{"compound": "cubic indium oxide", "system": "Te_O center, total magnetic moment 1 μB for q = +5 and 0 μB for q = +4", "method": "DFT-HSE06", "remark": "one charge is never the lowest (negative U); it has rearranged away from the named sites; an unsure charge correction; the host also self-traps holes; such barriers missed their lab check, and real ones can be far lower", "classical hole-capture energy barrier from the crossing of the configuration-coordinate curves, initial charge +4 [eV]": 0.04, "nonradiative hole capture barrier in the Marcus approximation, charge state +4 before capture [eV]": 0.04}
{"compound": "an extra S atom in amorphous TiN", "system": "mean over cells, without zero-point energy", "method": "DFT-r2SCAN", "remark": "not checked against measurements; a site's energy may be too low, if the glass itself settled; a most stable site has a host atom moved to another place, and a lower one may have been missed; an unconverged hop may be higher; one hop may have a higher saddle; for H in metallic glasses such barriers are mostly above the measured ones; a learned potential made the glass", "diffusion activation energy E_D [eV]": 4.95}
{"compound": "GaN (gallium nitride)", "system": "Rh_Ga center, charge -1, spin 3/2, about C3v symmetry, nucleus: N with 3 Ga at 1.90 Å and 1 Rh at 2.13 Å, 2.13 Å from the atom with the most spin, mean of 4 alike", "method": "PBEsol on HSE06 geometries", "a_iso(¹⁴N) [MHz]": 6.94, "dipolar hyperfine coupling T of ¹⁴N (A∥ = A_iso + 2T) [MHz]": 1.96, "C_Q(¹⁴N) [MHz]": -0.26, "Voronoi spin population of the atom [electrons]": 0.191}
{"compound": "polar Pca2₁ phase of Hf0.75Zr0.25O2 with 3.12 cat.% Ca and compensating vacancies on 1.56% of O sites", "system": "unstressed, one Hf23Zr8CaO63 SQS, uniform polarization inversion, polar → tetragonal → reversed polar", "method": "DFT-r2SCAN", "remark": "not checked against measurements", "polarization switching barrier [meV per formula unit]": 57.0, "E_reversed − E_initial (dopants fixed in place) [meV per formula unit]": 15.7, "c-axis spontaneous polarization, half the polarization change on switching [μC cm⁻²]": 47.8}
{"compound": "substitutional Ag atom in the top layer of Ru(10-11)", "method": "RPBE on rescaled rev-vdW-DF2 geometries", "remark": "the same calculation in rev-vdW-DF2 missed its lab check on pure metals", "substitutional formation energy E_form (Ag supplied by solid silver, Ru removed to solid ruthenium) [eV]": 0.00, "segregation energy ΔE_seg referenced to a like site 4.4 Å beneath the surface (negative values favour this site) [eV]": -1.83}
{"compound": "short-circuited CoSi2(001)/Hf0.5Zr0.5O2(001)/CoSi2(001) capacitor with a ferroelectric Pca2_1 film and Si-terminated electrodes", "system": "8 cation planes thick, ordered alloy, fluorite-type CoSi2 strained to fit the film, abrupt single-domain model, polarization counted from cubic fluorite, with 1/2 O added for each outermost cation at its top interface", "method": "PBEsol with a finer k-mesh on r2SCAN+rVV10 geometries", "remark": "not checked against measurements; the electrode is strained by up to 5.1%", "energy difference between the two polarisation directions (upward minus downward) [J/m^2]": -0.01}
{"compound": "CCCHCO on Ir(100)", "method": "optB88-vdW//rev-vdW-DF2", "remark": "the same calculation in rev-vdW-DF2 missed its lab check", "formation energy w.r.t. CH4(g) + H2O(g) + H2(g) [eV]": 4.65}
{"compound": "RhCl(PF3)2* → RhCl(PF3)* + PF3* on CH3-precovered Rh(211) (7.9 CH3/nm²)", "system": "lateral cell area: 1.78 nm²", "method": "rev-vdW-DF2", "remark": "this method missed its lab check on clean surfaces' barriers; the layer rearranges into a higher form than its reference, and a lower one may exist; the search may have missed a lower arrangement of the layer; only an estimate, as no saddle converged", "transition-state energy referenced to the vapor-phase reactant [eV]": -0.81}
{"compound": "additional yttrium atom in the amorphous Ru50Zr50 matrix", "system": "geometry-optimized from the largest cavities, site average", "method": "DFT-r2SCAN", "remark": "not checked against measurements; a learned potential made the glass", "solution energy with bulk yttrium as the reference state [eV]": 0.78, "E_sol at the saddle point of the easiest hop, referenced to bulk Y [eV]": 2.29}
{"compound": "hydroxylated monoclinic HfO2(001), with 7.6 bridging OH per nm²", "system": "surface Hf atom (bonded to 6 O, and to O of the adsorbate; 1.1 Å below the adsorbate-free surface's top heavy atom) beside reacted hexafluoroacetylacetone (enol) (split into C5HF6O2 (on Hf) and H (on O)), coverage 0.95 per nm²", "method": "HSE06 ΔSCF on r2SCAN+rVV10 geometries", "remark": "its lab check passed, but had no case like this; other products may be lower; less sure for a transition metal in a compound", "Hf 4f7/2 binding energy shift relative to the substrate peak [eV]": 0.50}
{"compound": "the aqueous cleavage of the Si-N bond of SiF3-N(CH3)SiH3 (a cluster model of SiCN) by HF with H3O⁺", "system": "3 further explicit waters, etchant at 1 mol/L, its parts already together, associative path", "method": "PBE0-D3(BJ)/SMD//B3LYP-D4", "remark": "this method missed its lab check; the change with temperature is unreliable; rough, as its top isn't a saddle; ωB97M-V's Si-N barriers are far below those from measured etch rates", "log₁₀(k_TST/s⁻¹) per bond (80 °C, [preassociated etchant] = 1 M)": 3.0}
{"compound": "amorphous ternary oxide containing gallium and zinc in a mole ratio of 2 to 1", "system": "O atom (neighbours Ga at 1.84 Å (which has 4 O), Ga at 1.87 Å (4 O), Zn at 2.06 Å (2 O); 3.32 Å from the defect) at an O vacancy (charge 0; the missing O was bonded to 2 Ga and 2 Zn; nearest metals Zn at 1.6 Å, Zn at 1.6 Å, Ga at 1.9 Å, Ga at 2.5 Å and Ga at 3.5 Å)", "method": "r2SCAN with a full core hole", "remark": "such values missed their lab check; a learned potential made the glass", "shift in the O K-edge absorption threshold with respect to the same atom without the defect [eV]": -0.50, "O K-edge XAS centroid shift vs. the same atom in the defect-free structure [eV]": -0.06}
{"compound": "CdTe (cadmium telluride)", "system": "Pd_Cd center, total magnetic moment 3 μB for q = +1 and 2 μB for q = 0", "method": "HISS", "remark": "such barriers missed their lab check, and real ones can be far lower", "Marcus activation energy for electron capture by the defect in charge state +1 [eV]": 2.48, "classical hole-capture energy barrier from the crossing of the configuration-coordinate curves, initial charge 0 [eV]": 0.01, "nonradiative hole capture barrier in the Marcus approximation, charge state 0 before capture [eV]": 0.01}
{"compound": "6-atom tungsten cluster adsorbed on the α-cristobalite SiO2(101) surface bearing 2.4 trimethylsiloxy and 2.4 OH groups per nm²", "system": "most stable structure located, not reacted with the substrate", "method": "r2SCAN+rVV10", "remark": "this method missed its lab check; may include a change of the surface itself; an atom lies within the surface; includes the cost of raising sunken adatoms to the surface; rests on an intact structure that is metastable against reacting with the surface", "energy gain per atom on clustering of isolated adatoms (positive if clustering is favourable) [eV]": 4.12, "detachment energy of one atom to an isolated adatom [eV]": 5.65}
{"compound": "(Ga, Cl)-codoped TiO2 in the α-PbO2 structure (1 Ga_Ti + 1 Cl_O in 16 f.u.)", "system": "most stable configuration found, fully relaxed cell", "method": "HSE06 on r2SCAN+rVV10 geometries", "remark": "the same calculation in r2SCAN+rVV10 missed its lab check; the rutile cell can't hold a distortion that may lower it; these methods wrongly put other TiO2 phases below rutile; the α-PbO2-type cell's phonons weren't tested", "total-energy difference (this phase minus rutile) [meV per formula unit]": 17.0}
{"compound": "reaction MoHCp(CO)3* → MoHCp(CO)2* + CO* on Mo(110) precovered with 11.4 O per nm²", "system": "lateral cell area: 1.75 nm²", "method": "harmonic transition-state theory on rev-vdW-DF2", "remark": "this method missed its lab check on clean surfaces' barriers; the layer has a lower arrangement that the search missed; may be too fast, as any rise to the separated fragments isn't counted", "log10 γ (reaction probability per gas-phase collision with the surface, no blocking by the layer, 300 °C)": 0.0}
{"compound": "ZnTe", "space_group": "F-43m", "system": "Sn on Zn's site, net spin 1 μB at charge +1 and 0 μB at charge 0", "method": "DFT-r2SCAN", "generalised configuration coordinate offset ΔQ between the +1 and 0 charge states [amu^½ Å]": 3.26, "maximum ionic displacement between the +1 and 0 charge states [Å]": 0.13}
{"compound": "MoSi2(110) surface step MoO2Br(a) → MoOBr(a) + O(a) (tetragonal phase, Mo/Si-terminated)", "method": "r2SCAN+rVV10//rev-vdW-DF2", "remark": "this method puts whole depositions too far uphill", "reaction energy relative to isolated adsorbed species, without coadsorbate interactions [eV]": -0.40}
{"compound": "a-InGaZnO (In:Ga:Zn = 1:1:4)", "system": "O atom (bonded to 2 In and 2 Zn; 2.49 Å from the defect) at interstitial H (charge -1; as a hydroxyl; nearest metals Zn at 2.5 Å, In at 2.6 Å, Zn at 2.9 Å, In at 2.9 Å and Zn at 3.4 Å)", "method": "DFT-r2SCAN", "remark": "such values missed their lab check; a learned potential made the glass; metals trap two of the electrons, and in HSE06 such forms are almost never as stable as charge +1; includes a lasting rearrangement of the glass", "electric quadrupole coupling constant C_Q of the O-17 nucleus [MHz]": -2.64, "EFG asymmetry parameter η": 0.17}
{"compound": "amorphous ternary oxide containing gallium and zinc in a mole ratio of 1 to 5", "system": "Zn atom (neighbours O at 1.93, 1.99, 2.03 and 2.05 Å; nearest metal Zn at 2.79 Å; 2.67 Å from the defect) at an O vacancy holding one H (charge 0; as H on metal; the missing O was bonded to 1 Ga and 2 Zn; nearest metals Zn at 1.8 Å, Zn at 2.1 Å, Zn at 2.7 Å, Ga at 2.7 Å and Zn at 2.8 Å)", "method": "DFT-r2SCAN", "remark": "a learned potential made the glass; this form is never the stable one in HSE06", "s-orbital spin population in the atom's PAW sphere [electrons]": 0.003, "l = 1 projected spin population in the atom's PAW augmentation sphere [electrons]": 0.002, "local d spin magnetization in the PAW sphere [electrons]": 0.003}
{"compound": "a-InGaZnO (In:Ga:Zn = 1:2:1)", "system": "Ga atom (bonded to 5 O; 3.90 Å from the defect) at an O vacancy holding one H (charge +1; as H on metal; the missing O was bonded to 1 In and 2 Zn; nearest metals Zn at 1.9 Å, In at 1.9 Å, Zn at 1.9 Å, Ga at 3.5 Å and Ga at 3.7 Å)", "method": "DFT-r2SCAN", "remark": "not checked against measurements; a learned potential made the glass; includes a lasting rearrangement of the glass; without the cell's charged background, about 0.2 eV higher per unit of positive charge; with the core hole its sign may differ", "initial-state gallium 1s core-electron binding energy minus its mean value in the film without defects [eV]": 0.05, "defect-induced initial-state shift in the Ga 1s binding energy of the same atom [eV]": 0.13}
{"compound": "Si0.5Ge0.5(100)-(2 × 1) with singly H-capped dimer atoms and 6.5 × 10¹⁴ cm⁻² of added O", "system": "recoil ejection of SiH from the surface, whole SiH group kicked along the outward surface normal, 3 Si–O bonds to the surface, group's Si atom 1.21 Å below the topmost atom, 1.22 nm² cell, 0 K", "method": "r2SCAN molecular dynamics", "remark": "not checked against measurements", "estimated residual outward kinetic energy of SiHO after escape, for a recoil energy of 19.42 eV [eV]": 0.73, "estimated residual outward kinetic energy of SiHO after escape, for a recoil energy of 20.49 eV [eV]": 1.72}
{"compound": "bare GeO2(110) in the rutile structure", "system": "ordered monolayer of the amine C18H39N (R-NH2 → RNH2*, R = octadecyl), molecular coverage 2.8 nm⁻², 1 per periodic cell", "method": "r2SCAN+rVV10 on rev-vdW-DF2 geometries", "remark": "not checked against measurements; sensitive to the slab's thickness", "energy of reaction per attached molecule starting from the unfunctionalised substrate and the gas (negative if downhill) [eV]": -3.47}
{"compound": "sapphire (alumina)", "system": "Mo_Al center, total magnetic moment 2 μB for q = -1 and 1 μB for q = -2", "method": "r2SCAN + one-dimensional multiphonon theory with HSE06 coupling", "remark": "such values missed their lab check badly, and real capture can be far faster", "electron capture cross section by direct multiphonon emission at room temperature for the defect in charge state -1 [cm²]": 1.9e-22}